DFT results

Hf5C4N in C2/m, Ti substituting for Hf (site 1 of 3), 1/15 substitution; MACE-MPA-0 (machine-learned potential); ΔE_sub: 0.64 eV
Zr3S3Se2Te in P3m1, Sc substituting for Zr (next to 6 S), 1/12 substitution; rVV10; ΔE_sub: -0.02 eV
monoclinic As2Se3 in P21/c, Bi substituting for Se (site 2 of 3), 1 in 24; HSE06+D3(BJ) (remark: doubtful: it includes the strain energy of another functional's geometry); ΔE_sub: 1.24 eV
AlB2PAs2 in Imm2, S substituting for As, 1/18 substitution; AM05 (remark: doubtful: it includes the strain energy of another functional's geometry); ΔE_sub: 0.77 eV